Computed values

When Ti transport along the (11-21)/[1-100] symmetric tilt grain boundary in hexagonal close-packed Ru is calculated with RPBE (remark: the same calculation in r2SCAN missed its lab check), the relative energy of substitutional Ti, referenced to the most stable Ti state there is 0.00 eV and the relative energy of the substitutional Ti–vacancy pair on Ru sites, referenced to the most stable Ti state there is 1.64 eV.